Simulation summary

Sn2GeSiO8 (space group C2), neutral Ge interstitial, 24-atom cell, from the pure elements by PBE+D3 → energy of formation 0.70 eV
KScSTe (space group #160), neutral Scᵢ, 28-atom cell, chemical potentials of the pure elements by PBE → energy of formation 2.00 eV
InGaAlAs₃ (space group #156), neutral V_As (next to 1 Al and 3 Ga), 24-atom cell, chemical potentials of the pure elements by PBEsol+D3(BJ) (remark: doubtful) → energy of formation 3.07 eV
GaAlN2 (space group Cm), neutral Ga-on-Al antisite (site 1 of 3), 24-atom cell, from the pure elements by TPSS (remark: doubtful: it includes the strain energy of another functional's geometry) → energy of formation 2.01 eV
rutile stannic oxide (space group #136), neutral Fᵢ, 24-atom simulation cell, O-rich chemical potentials by SevenNet-0 (machine-learned potential) → energy of formation 0.80 eV
Al₂PSb (space group #160), neutral P_Al (next to 1 P and 3 Sb), 28-atom cell, chemical potentials of the pure elements by RPBE (remark: doubtful: it includes the strain energy of another functional's geometry) → energy of formation 1.86 eV
lautite (CuAsS) (space group #62), neutral V_S, 24-atom cell, chemical potentials of the pure elements by r2SCAN → energy of formation 2.00 eV
rock-salt lanthanum antimonide, neutral V_La, 32-atom simulation cell, La-rich chemical potentials by PBE → energy of formation 5.41 eV
hexagonal Ge₂Bi₂Te₅, neutral Geᵢ, 36-atom cell, chemical potentials of the pure elements by LDA (remark: doubtful: it includes the strain energy of another functional's geometry) → energy of formation 1.22 eV
Si₂CGe (space group #160), neutral V_C (site 1 of 2), 32-atom cell, chemical potentials of the pure elements by LDA (remark: doubtful: it includes the strain energy of another functional's geometry) → energy of formation 0.76 eV
ZrTi₃N₄ (space group #221), neutral V_Ti, 32-atom cell, chemical potentials of the pure elements by WC (remark: doubtful: it includes the strain energy of another functional's geometry) → energy of formation 3.69 eV
TaSiAs (space group #129), neutral Asᵢ, 24-atom cell, chemical potentials of the pure elements by SevenNet-l3i5 (machine-learned potential) → energy of formation 3.98 eV
ZrVP (space group Pnma), neutral V-on-P antisite, 24-atom cell, from the pure elements by PBEsol → energy of formation 4.93 eV
Ta₂NbC₃ (space group #164), neutral V_C (next to 6 Ta), 24-atom cell, chemical potentials of the pure elements by WC (remark: doubtful: it includes the strain energy of another functional's geometry) → energy of formation 0.90 eV
Zr₃MoC₄ (space group #166), neutral V_C (next to 6 Zr), 32-atom cell, chemical potentials of the pure elements by LDA (remark: doubtful: it includes the strain energy of another functional's geometry) → energy of formation 1.05 eV
t-tellurium, neutral V_Te, 27-atom cell, chemical potentials of the pure elements by PBE+rVV10L (remark: doubtful: it includes the strain energy of another functional's geometry) → energy of formation 0.45 eV; vs observed: Te (P3121): vacancy formation energy = 0.8 eV (single crystal, approximate, from quenched-in acceptor concentration attributed to vacancies, quenching)